First-principles data

Q: What does DD-r2SCAN give for a complex of an aluminum-for-gallium substitution and a vacancy on the oxygen sublattice (Al_{Ga}–V_{O}) in β-Ga2O3 (C2/m, No. 12) (O site with 3 Ga neighbours at a mean 1.91 Å and Ga site with 6 O neighbours at a mean 2.00 Å, magnetic moment 1 μ_B at q = +1 and 0 μ_B at q = 0, metastable configuration at q = 0) (remark: one charge is never the lowest (negative U); the pair isn't bound at some charges; one vibration describes it poorly; the host also self-traps holes; such barriers missed their lab check, and real ones can be far lower)?
A: The ΔEb for hole capture, q = 0 (classical, from potential energy curves along the configuration coordinate) is 0.61 eV and the ΔEb for h⁺ capture (Marcus), initial charge state 0 is 0.55 eV.

Task: estimate the DFT (r2SCAN) result for a silver-for-zirconium substitution (Ag_{Zr}) in m-ZrO2 (total magnetization (μB): 1 for q = -2, 0 for q = -3) (remark: the host also self-traps holes; from an extrapolated curve; such barriers missed their lab check, and real ones can be far lower).
Answer: ΔEb for hole capture, q = -3 (classical, from potential energy curves along the configuration coordinate) 0.90 eV

Q: What does DFT (r2SCAN) give for a rhodium-for-hafnium substitution (Rh_{Hf}) in ordered Hf0.5Zr0.5O2 (Pc, No. 7) (total magnetic moment 1 μB for q = -2 and 0 μB for q = -3, metastable configuration at q = -3) (remark: a lower electronic state was found; such barriers missed their lab check, and real ones can be far lower)?
A: The classical electron-capture energy barrier from the crossing of the configuration-coordinate curves, initial charge -2 is 0.06 eV and the Marcus barrier for electron capture in charge state -2 is 0.04 eV.

Q: What does DFT (r2SCAN) give for a manganese-for-aluminum substitution (Mn_{Al}) in corundum (Al2O3) (total magnetization (μB): 4 for q = 0, 5 for q = -1) (remark: such barriers missed their lab check, and real ones can be far lower)?
A: The classical electron-capture energy barrier from the crossing of the configuration-coordinate curves, initial charge 0 is 0.78 eV, the Marcus barrier for electron capture in charge state 0 is 0.79 eV and the ΔEb for h⁺ capture (Marcus), initial charge state -1 is 0.58 eV.

Task: estimate the DD-r2SCAN result for an iron-for-titanium substitution (Fe_{Ti}) in anatase TiO2 (total magnetization (μB): 4 for q = 0, 5 for q = -1) (remark: the host also self-traps holes; from an extrapolated curve; such barriers missed their lab check, and real ones can be far lower).
Answer: ΔEb for hole capture, q = -1 (classical, from potential energy curves along the configuration coordinate) 0.01 eV

Q: What does HISS give for a complex of a tin-for-hafnium substitution and an interstitial hydrogen atom (Sn_{Hf}–H_{i}) in monoclinic HfO2 (P21/c, No. 14) (total magnetic moment 1 μB for q = 0 and 0 μB for q = -1, metastable configuration at q = 0) (remark: one charge is never the lowest (negative U); it has rearranged away from the named sites; one vibration describes it poorly; the host also self-traps holes; such barriers missed their lab check, and real ones can be far lower)?
A: The ΔEb for hole capture, q = -1 (classical, from potential energy curves along the configuration coordinate) is 0.54 eV and the ΔEb for h⁺ capture (Marcus), initial charge state -1 is 0.22 eV.

Q: What does DD-r2SCAN give for As on Si's site next to As on Si's site in diamond cubic Si (Fd-3m) (net spin 0 μB at charge +2 and 1 μB at charge +1) (remark: the pair isn't bound at some charges; from an extrapolated curve; such barriers missed their lab check, and real ones can be far lower)?
A: The classical electron-capture energy barrier from the crossing of the configuration-coordinate curves, initial charge +2 is 0.73 eV.

Q: What does DD-r2SCAN give for Cu on Ga's site in zinc-blende GaAs (F-43m) (net spin 1 μB at charge -1 and 0 μB at charge -2) (remark: such barriers missed their lab check, and real ones can be far lower)?
A: The classical electron-capture energy barrier from the crossing of the configuration-coordinate curves, initial charge -1 is 1.04 eV, the Marcus barrier for electron capture in charge state -1 is 1.28 eV and the ΔEb for h⁺ capture (Marcus), initial charge state -2 is 0.68 eV.

Q: What does hybrid DFT (HSE06) give for a complex of a substitutional aluminum impurity and a substitutional indium impurity (Al_{Ge}–In_{Ge}) in diamond-cubic Ge (Fd-3m, No. 227) (total magnetization (μB): 1 for q = -1, 0 for q = -2) (remark: the pair isn't bound at some charges; such barriers missed their lab check, and real ones can be far lower)?
A: The classical electron-capture energy barrier from the crossing of the configuration-coordinate curves, initial charge -1 is 0.05 eV, the Marcus barrier for electron capture in charge state -1 is 0.07 eV and the ΔEb for h⁺ capture (Marcus), initial charge state -2 is 0.14 eV.

Q: What does DD-r2SCAN give for a rhodium-for-tin substitution (Rh_{Sn}) in rutile SnO2 (total magnetization (μB): 1 for q = 0, 0 for q = -1) (remark: such barriers missed their lab check, and real ones can be far lower)?
A: The classical electron-capture energy barrier from the crossing of the configuration-coordinate curves, initial charge 0 is 0.12 eV, the Marcus barrier for electron capture in charge state 0 is 0.13 eV, the ΔEb for hole capture, q = -1 (classical, from potential energy curves along the configuration coordinate) is 1.41 eV and the ΔEb for h⁺ capture (Marcus), initial charge state -1 is 1.28 eV.

Task: estimate the DFT (r2SCAN) result for a complex of a carbon-for-silicon substitution and a carbon-for-silicon substitution (C_{Si}–C_{Si}) in β-Si3N4 (total magnetic moment 0 μB for q = -2 and 1 μB for q = -3, metastable configuration at q = -2) (remark: it has rearranged away from the named sites; one charge is never the lowest (negative U); the carrier changes its orbital on the way; one vibration describes it poorly; from an extrapolated curve; such barriers missed their lab check, and real ones can be far lower).
Answer: classical electron-capture energy barrier from the crossing of the configuration-coordinate curves, initial charge -2 0.10 eV

Task: estimate the DD-r2SCAN result for interstitial C next to interstitial O in 4H-SiC (P63mc) (net spin 0 μB at charge +2 and 1 μB at charge +1) (remark: from an extrapolated curve; such barriers missed their lab check, and real ones can be far lower).
Answer: classical electron-capture energy barrier from the crossing of the configuration-coordinate curves, initial charge +2 2.49 eV

Q: What does DFT (r2SCAN) give for Si on Al's site next to a vacancy of N in wurtzite AlN (P63mc) (net spin 1 μB at charge +3 and 0 μB at charge +2, in a metastable form at charge +3) (remark: one charge is never the lowest (negative U); the pair isn't bound at some charges; one charge would lose its carrier to a band; such barriers missed their lab check, and real ones can be far lower)?
A: The ΔEb for hole capture, q = +2 (classical, from potential energy curves along the configuration coordinate) is 0.33 eV.